Compound & Symmetry & System & Functional & E(ε) − E(0) [meV/atom] & Half-trace of the in-plane stress tensor (compression negative) [GPa] \\
\hline
Al2NP & P3m1 & -1% biaxial strain parallel to (0001) & PBEsol & 2.013 & -2.014 \\